## Pt(MeCp)Me3 adsorbed on bare Pt(111), coverage 0.94 per nm², intact
rev-vdW-DF2 results
remark: partly dissociated, with a bond stretched by over 18%
shortest C_ads–Pt_surf bond distance: 2.13 Å